Computed values

H<sub>2</sub> adsorbed on the Si-terminated Mo<sub>3</sub>Si(110) surface precovered with 8.9 Si atoms/nm², slab cell with a surface area of 1.35 nm² by r2SCAN+rVV10//rev-vdW-DF2 (remark: the same calculation in rev-vdW-DF2 missed its lab check on clean surfaces; it binds differently on the clean surface) -> change in adsorption energy from the clean surface (positive if weaker) 0.38 eV
NH<sub>3</sub> adsorbed at Rh(111) with 2.5 nm⁻² of pre-adsorbed Me-amd, 1.57 nm² cell, Me-amd: N,N'-dimethylacetamidinate by optB88-vdW//rev-vdW-DF2 (remark: the same calculation in rev-vdW-DF2 missed its lab check on clean surfaces; the clean surface's cell may differ in width) -> change in adsorption energy from the clean surface (positive if weaker) 0.26 eV
C2H5 adsorbed on Ru(0001) precovered with 1.3 dmbd per nm², 1.59 nm² cell, dmbd: 2,3-dimethylbutadiene by optB88-vdW//rev-vdW-DF2 (remark: the same calculation in rev-vdW-DF2 missed its lab check on clean surfaces; the clean surface's cell may differ in width) -> change in adsorption energy from the clean surface (positive if weaker) 0.14 eV
HCOOH adsorbed at Ir(111) with 2.5 nm⁻² of pre-adsorbed Me-amd, 1.61 nm² cell, Me-amd: N,N'-dimethylacetamidinate by rev-vdW-DF2 (remark: this method missed its lab check on clean surfaces; the clean surface's cell may differ in width; it binds differently on the clean surface) -> change in adsorption energy from the clean surface (positive if weaker) -0.11 eV